{"formula": "pristine W(110)", "case": "(diisopropylamino)silane adsorbed on a full inhibitor layer of butanethiol (bound by BuSH → C4H9* + S* + ½ H2; 2.7 per nm²), less one molecule per cell,, 1.48 nm² surface unit cell", "xc": "r2SCAN+rVV10", "shortest Si–W distance between the molecule and the surface (Si in the molecule, W in the surface) [Å]": 2.54, "Δz of the precursor's Si from the undisturbed layer's top heavy atom, positive above it [Å]": -2.5, "q_Bader of the adsorbed molecule [e]": -0.68}
{"formula": "polar orthorhombic (space group No. 29) HfO2 with Si on 6.25% of cation sites and uncompensated V_O on 1.56% of the O sublattice", "case": "zero stress, single Hf30Si2O63 SQS cell, homogeneous polarization switching with polar and spacer layers interchanged", "xc": "DFT-r2SCAN", "remark": "not checked against measurements", "E_reversed − E_initial (dopants fixed in place) [meV per formula unit]": 23.4, "Psp (half the switching charge along c) [μC/cm²]": 38.8}
{"formula": "a-InGaZnO4 (cooling rate 270 K/ps)", "case": "O atom (neighbours Ga at 1.83 Å (which has 4 O), In at 2.15 Å (6 O), In at 2.16 Å (5 O); 2.68 Å from the defect) at interstitial H (charge -1; as H on metal; nearest metals Zn at 1.7 Å, In at 1.9 Å, Zn at 2.6 Å, Ga at 2.8 Å and Ga at 3.0 Å)", "xc": "DFT-r2SCAN", "remark": "not checked against measurements; a learned potential made the glass; usually not the lowest form at this charge; without the cell's charged background, about 0.2 eV higher per unit of positive charge; with the core hole its sign may differ", "initial-state contribution to the O 1s binding energy shift from the average over O atoms in the defect-free film [eV]": -0.50, "initial-state O 1s core-level binding energy shift relative to the same atom in the defect-free structure [eV]": -0.87}
{"formula": "Si(100)-(2×1):H surface (initially one H per dimer atom) with HF added at a coverage of 0.8 nm⁻²", "case": "recoil ejection of SiHF from the surface, single 6.135 eV recoil event, entire SiHF fragment knocked perpendicularly away from the surface, initially held by 2 Si–Si bonds with its Si atom 1.34 Å lower than the highest atom, lateral cell area 1.18 nm², 0 K", "xc": "r2SCAN molecular dynamics", "max atomic displacement (slab atoms, at the time of SiHF escape) [Å]": 0.55}
{"formula": "proton dissociation step [V(H2O)6]^3+ <=> [V(OH)(H2O)5]^2+ + H^+ in water", "xc": "r2SCAN-D4/SMD//B3LYP-D4 with no outer waters and a literature proton hydration energy", "remark": "the same calculation in ωB97M-V/SMD missed its lab check; the method's mean absolute error on like measurements is 4.0 log units", "acidity constant pK_a at 25 °C": -7.9}
{"formula": "α-cristobalite SiO2(101) with 4.9 ≡Si-OH per nm² (one OH per surface Si bearing it)", "case": "etch step (*O)3SiF + HF(g) → (*O)2SiF2 + *OH (HF breaking the Si-O back bond, with a neighbouring group of the surface as the proton's relay), surface unit cell of 1.63 nm²", "xc": "ωB97M-V//r2SCAN+rVV10", "remark": "r2SCAN+rVV10 missed its lab check on barriers", "ΔE‡ relative to the adsorbed state [eV]": 1.90, "TS energy relative to separated reactants [eV]": 1.28, "Ea,rev [eV]": 1.00}
{"formula": "gas-phase dissociation C6H5I⁺ → C6H4I⁺ (SMILES Ic1[c]cccc1) + H", "case": "parent molecule: iodobenzene", "xc": "ωB97M-V//ωB97X-D3(BJ)", "remark": "not checked against measurements", "reaction energy for dissociation at 0 K [eV]": 4.39}
{"formula": "a-Si3N4 with an areal density of 4.3 per nm² for NH2 and 4.3 per nm² for NH", "case": "reaction RuO4 → RuO4* (in which the surface's Si-N bond parts) at a full inhibitor layer of HCOOH (bound by HCOOH + NH2* → CHO2* + NH3; 4.3 per nm²), less one molecule per cell,, 10 Pa gas pressure, 1.16 nm² cell", "xc": "transition-state theory on r2SCAN+rVV10", "remark": "not checked against measurements; a higher saddle may lie on the way; from a constrained structure, not a true saddle; its edge-sharing tetrahedra may be unusually reactive; one patch of a glass that a learned potential made; the slab has a lower form; with estimated vibrations", "log10 of the attempt frequency for reaction from the adsorbed state in s⁻¹ at 250 °C": 12.3, "log10 of the first-order rate constant for reaction of the adsorbed species, in s⁻¹, at 250 °C": -11.9}
{"formula": "polar orthorhombic (Pca21) Hf0.5Zr0.5O2 with Si on 6.25% of the cation sites", "case": "(111) film at -1% biaxial strain, one quasi-random Hf15Zr15Si2O64 cell", "xc": "DFT-r2SCAN", "remark": "not checked against measurements", "mean static relative permittivity at constant strain": 26.7, "static dielectric constant normal to the film at fixed strain": 27.5, "direction-averaged optical permittivity": 4.77, "ε11^S (static, a = long axis)": 19.6, "low-frequency dielectric constant along [010], clamped cell": 28.6, "static dielectric constant along the polar c axis at fixed strain": 32.0}
{"formula": "bare monoclinic HfO2(001)", "case": "surface Hf atom (bonded to 6 O; 0.9 Å below the adsorbate-free surface's top heavy atom) beside reacted acetylacetone (enol) (split into C5H7O2 (on Hf) and H (on O)), coverage 0.95 per nm²", "xc": "r2SCAN on r2SCAN+rVV10 geometries", "remark": "the surface is metastable, as it has a lower form; other products may be lower", "initial-state Bader charge of Hf (no core hole) [e]": 2.63, "QTAIM charge of Hf in the presence of the core hole, including the hole's charge [e]": 2.77}
{"formula": "reaction CCHCHCCCH2CC* + O* → CCHCHCCCHCC* + OH* on the Ir(211) surface", "xc": "RPBE//rev-vdW-DF2", "Ea relative to separately adsorbed reactants [eV]": 2.37}
{"formula": "pair of neutral Fe and Pb atoms in vacuum", "case": "stationary Pb atom bombarded by Fe at the stated lab energy, classical treatment, repulsive wall only, lowest state found", "xc": "scalar-relativistic r2SCAN", "remark": "not checked against measurements", "Sn at 127 eV [eV Å²]": 204, "Sn at 381 eV [eV Å²]": 384, "Sn at 1270 eV [eV Å²]": 707, "Sn at 3809 eV [eV Å²]": 1170}
{"formula": "Pca2₁ Hf0.5Zr0.5O2 with 6.25% Y on cation sites, compensated by vacancies on 1.56% of O sites", "case": "epitaxially strained to the (001) plane of the polar phase at -3% biaxial strain, in its own lowest-energy orientation, single Hf15Zr15Y2O63 SQS", "xc": "r2SCAN+rVV10", "average QTAIM atomic charge of Y [e]": 2.23, "average QTAIM atomic charge of Hf [e]": 2.72, "average QTAIM atomic charge of Zr [e]": 2.68, "average QTAIM atomic charge of O [e]": -1.36}
{"formula": "aqueous [SiF3(OH)2]⁻", "case": "trigonal bipyramidal, singlet", "xc": "ωB97M-V/SMD//B3LYP-D4 with 12 explicit outer waters", "total intrinsic atomic orbital (IAO) charge on the outer waters [e]": -0.14}
{"formula": "a-MoO3 with 4.1 OH/nm² (Mo native oxide model)", "case": "reaction O-H* + Ru(acac)3 → O-Ru(acac)2* + Hacac (Ru(acac)3 = tris(acetylacetonato)ruthenium), 1.46 nm² surface unit cell", "xc": "r2SCAN+rVV10", "remark": "this method missed its lab check on barriers; from a constrained structure, not a true saddle; one patch of a glass that a learned potential made", "TS energy relative to separated reactants [eV]": -0.76}
{"formula": "amorphous InGaZnO_x (In/Ga/Zn molar ratio 1/3/6)", "case": "Ga atom (with a share of the trapped electrons; neighbours O at 1.84, 1.86 and 1.89 Å; nearest metal Ga at 2.74 Å; 1.43 Å from the defect) at an O vacancy (charge 0; the missing O was bonded to 2 Ga and 2 Zn; nearest metals Ga at 1.4 Å, Ga at 1.6 Å, Zn at 2.1 Å, Zn at 2.5 Å and Zn at 3.3 Å)", "xc": "HSE06 ΔSCF on r2SCAN geometries", "remark": "not checked against measurements; a learned potential made the glass", "Ga 2p chemical shift in binding energy, referenced to the average of all Ga sites in the defect-free film [eV]": -0.68}
{"formula": "4H-SiC", "case": "Cl incorporated on the C sublattice, global-minimum configuration found for each charge state", "xc": "DFT-r2SCAN", "remark": "its two charges lie on unlike sites or axes; not checked against measurements", "charge-state transition level (2+/3+) referenced to the VBM [eV]": 1.27, "pressure derivative of the (+3/+2) level position above the valence-band maximum [meV/GPa]": 6, "pressure coefficient of the depth of the (+3/+2) charge transition level below the conduction band edge [meV/GPa]": -4}
{"formula": "free-standing (001) slab of polar orthorhombic (Pca21) Hf0.5Zr0.5O2 with 4 cation layers", "case": "slab with 2 H2O taken up per side in a 26 Å² cell, c as the polar axis, Hf planes alternating with Zr planes, positive/negative faces defined as cut", "xc": "HSE06 on r2SCAN+rVV10 geometries", "remark": "not checked against measurements", "energy of the uncleaved crystal above the bulk monoclinic phase (space group P21/c) [meV per cation]": 67.1}
{"formula": "amorphous ternary oxide containing indium and zinc in a mole ratio of 1 to 5", "case": "In atom (bonded to 5 O; 3.93 Å from the defect) at an O vacancy holding one H (charge -1; as H on metal; the missing O was bonded to 1 In and 3 Zn; nearest metals Zn at 1.8 Å, Zn at 2.2 Å, In at 2.3 Å, Zn at 2.5 Å and Zn at 3.1 Å)", "xc": "DFT-r2SCAN", "remark": "such values missed their lab check, which had only other elements; a learned potential made the glass; it may ionize in a larger cell; metals trap two of the electrons, and in HSE06 such forms are almost never as stable as charge +1", "C_Q(¹¹⁵In) [MHz]": 225, "electric field gradient asymmetry parameter": 0.75}
{"formula": "O + Cl dissociation channel of the isolated ClO molecule", "xc": "ωB97M-V//ωB97X-D3(BJ)", "remark": "not checked against measurements", "BDE(0 K) [eV]": 2.78}
{"formula": "amorphous InGaZnO_x (In/Ga/Zn molar ratio 4/2/3)", "case": "O atom (bonded to 3 In; 2.61 Å from the defect) at an O vacancy holding two H (charge +2; as one H on metal and a hydroxyl; the missing O was bonded to 3 In; nearest metals In at 2.0 Å, In at 2.2 Å, In at 2.2 Å, Ga at 3.0 Å and Zn at 3.1 Å)", "xc": "LAK on r2SCAN geometries", "remark": "such values missed their lab check; a learned potential made the glass", "NQCC C_Q for ¹⁷O [MHz]": 5.29}
{"formula": "amorphous ternary oxide containing indium and zinc in a mole ratio of 1 to 3", "case": "O atom (bonded to 2 In and 2 Zn at 1.93 to 2.31 Å), defect-free, melt-quenched sample 4", "xc": "DFT-r2SCAN", "remark": "such values missed their lab check; a learned potential made the glass", "NQCC C_Q for ¹⁷O [MHz]": 2.08, "electric field gradient asymmetry parameter": 0.52}
{"formula": "Ge-doped polar orthorhombic Hf0.5Zr0.5O2 (Pca2₁) with Ge on 6.25% of cation sites", "case": "epitaxially strained to the (111) plane of the polar phase at +1% biaxial strain, in its own lowest-energy orientation, single Hf15Zr15Ge2O64 SQS", "xc": "DFT-PBEsol", "remark": "not checked against measurements", "shortest cell edge in the pseudocubic setting [Å]": 5.025, "intermediate pseudocubic lattice constant [Å]": 5.052, "longest edge of the pseudocubic cell [Å]": 5.298}
{"formula": "Pca2₁ Hf0.5Zr0.5O2 with 6.25% La on cation sites, compensated by vacancies on 1.56% of O sites", "case": "(001) film, -1% biaxial strain, Hf15Zr15La2O63 SQS cell, single domain, axis 1 = long axis, axis 3 ∥ P (fluorite reference)", "xc": "r2SCAN+rVV10", "remark": "not checked against measurements", "piezoelectric modulus e33 [C m⁻²]": -1.25, "piezoelectric modulus e31 [C m⁻²]": -1.22, "piezoelectric modulus e32 [C m⁻²]": -1.75, "piezoelectric modulus e15 [C m⁻²]": -0.16, "piezoelectric modulus e24 [C m⁻²]": 0.70}
{"formula": "amorphous In-Ga-Zn oxide (In:Ga:Zn = 1:2:1)", "case": "Ga atom (bonded to 4 O at 1.80 to 1.87 Å), defect-free, quenched sample 4", "xc": "r2SCAN with semicore states", "remark": "such values missed their lab check; a learned potential made the glass", "⁷¹Ga quadrupolar coupling constant C_Q [MHz]": 12.8}
{"formula": "TiN(001)/a-HfO2/TiN(001) stack", "case": "Ti atom (bonded to 5 N at 1.97 to 2.13 Å; in the electrode's outer plane) in a stack", "xc": "PBEsol ΔSCF on r2SCAN geometries", "remark": "atoms' shifts narrowly missed their lab check; one small model of the interface; the stack has a lower, rebuilt form", "Ti 2p3/2 binding energy relative to the Fermi level, calibrated to one measured line [eV]": 455.41, "Ti 2p BE shift vs. the electrode-interior average [eV]": -0.20, "initial-state Ti 2p CLS (vs. electrode interior average) [eV]": -0.22, "core-hole screening contribution to the Ti 2p binding energy shift from the average line position inside the electrode [eV]": 0.02}
{"formula": "dicobalt hexacarbonyl tert-butylacetylene adsorbed on bare Rh(111)", "case": "molecular adsorption, coverage 1.01 nm⁻²", "xc": "r2SCAN+rVV10", "remark": "at best metastable, as a reacted form is lower in r2SCAN+rVV10", "substrate deformation energy E_def,sub [eV]": 0.55, "adsorbate deformation energy [eV]": 3.74, "interaction energy of the strained adsorbate and surface in the distortion/interaction analysis [eV]": -9.27, "dispersion component of the adsorption energy from the nonlocal correlation functional [eV]": -1.56}
{"formula": "CsCl-type RuAl", "case": "Sc incorporated on the Ru sublattice", "xc": "DFT-r2SCAN", "remark": "not checked against measurements", "one third of the trace of the isotropic elastic dipole tensor, Tr(P)/3 (positive if the defect expands the lattice) [eV]": 12.2}
{"formula": "aqueous [La(C6H4O2)(H2O)6]⁺", "case": "dodecahedral, singlet, ligand bound by 2 phenolic O; ligand, in any protonation state: catecholate", "xc": "ωB97M-V/SMD//B3LYP-D4 with 12 explicit outer waters", "total intrinsic atomic orbital (IAO) charge on the outer waters [e]": 0.12}
{"formula": "reactant complex of the gas-phase oxidative addition WCp2 + SiH2Cl2 → WH(SiHCl2)Cp2", "case": "S = 1", "xc": "PW6B95-D3(BJ)//ωB97X-D3(BJ)", "remark": "not checked against measurements; strong spin-orbit coupling is left out", "H − H(separated reactants) at 298 K [kJ/mol]": -16.8}
{"formula": "GaN", "sg": "P63mc", "case": "wurtzite structure, in tension along [0001], other stresses relaxed", "xc": "DFT-PBEsol", "tensile Cauchy stress σ at a strain of 13.9% [GPa]": 33.6, "tensile Cauchy stress σ at a strain of 15% [GPa]": 33.5, "tensile Cauchy stress σ at a strain of 15.6% [GPa]": 32.6, "tensile Cauchy stress σ at a strain of 16.2% [GPa]": 31.8, "tensile Cauchy stress σ at a strain of 17.5% [GPa]": 28.4}
{"formula": "amorphous InGaZnO_x (In/Ga/Zn molar ratio 1/1/2)", "case": "O atom (bonded to 1 In and 3 Zn; 2.89 Å from the defect) at interstitial H (charge +1; as a hydroxyl; nearest metals Zn at 2.3 Å, Zn at 2.6 Å, Zn at 2.6 Å, In at 2.7 Å and In at 2.8 Å)", "xc": "HSE06 on r2SCAN geometries", "remark": "such values missed their lab check; a learned potential made the glass; the sign means little, as η is near 1", "NQCC C_Q for ¹⁷O [MHz]": -2.61}